DFT results

Mg$_2$NiO$_4$ [Imma], palladium at the nickel position, 1/8 substitution | GGA-PBEsol | substitution energy: 0.49 eV
As$_2$GeLa$_4$ [I-42d], bismuth at the germanium position, 1/4 substitution | r2SCAN+SOC | density of states within about 0.4 eV of the Fermi level: 0.795 states/eV per atom
AgAlO2 [P63/mmc], W substituting for Ag, 1 in 8 | r²SCAN | substitution energy: 2.97 eV
La$_5$SiTe$_4$(0 0 1) slab [I4/m], film 12.7 angstroms in thickness | HSE (remark: doubtful: it includes the strain energy of another functional's geometry) | surface energy: 0.44 J/m2
Al$_2$Pd, film, in (110) orientation,, t ≈ 15 Å, outermost Al atoms replaced with Cd | r²SCAN | work function: 4.18 eV
Cs$_5$F$_4$H [I4/m] | r²SCAN | calculated band gap: 3.64 eV
AgBiFr2I6 [Fm-3m], Sn_Bi defect, 1 out of 4 | r2SCAN+SOC (remark: doubtful: it includes the strain energy of another functional's geometry) | substitution energy: -0.07 eV
C$_2$TcU(0 0 1) slab [Pnma], film 5.5 angstroms in thickness | GGA-PBEsol | density of states within about 0.2 eV of the Fermi level: 1.358 states/eV per atom
Ti2IrAl8 [P4/mmm] | PBEsol+DMFT | largest lasting moment of a d shell in the paramagnet: 0.177 μB | largest instantaneous moment of a d shell: 1.660 μB | mass enhancement of the quasiparticles: 1.110
FeHf$_4$Si(1 0 1) slab [P4/mcc], film 8.2 angstroms in thickness | r2SCAN+rVV10 | density of states within about 0.2 eV of the Fermi level: 0.961 states/eV per atom
Al$_5$As$_2$PSb$_2$ [Cm] | AM05 (remark: doubtful: it includes the strain energy of another functional's geometry) | formation energy: -0.27 eV/atom
Al$_2$As$_3$Ga$_3$P$_2$ [Cm] | DD-RSH-CAM | calculated widest gap near the Fermi level: 2.107 eV | calculated gap between filled and empty levels: 2.107 eV
celestine (SrSO4) [Pnma], (001) surface, 6.9 Å film | HSEsol | calculated band gap: 6.87 eV
WRu3 [I4/mmm], (100) surface, 7.6 Å film | HSE12 | work function: 4.66 eV
O$_5$RuW [Amm2], (100) biaxial strain ε$_∥$ = -0.75%, ordered-cell indexing | GGA-PBEsol | density of states within about 0.4 eV of the Fermi level: 0.269 states/eV per atom
MgPb$_3$S$_4$(11-20) slab [R-3m], film 10.1 angstroms in thickness | GGA-PBEsol | electron affinity: 4.02 eV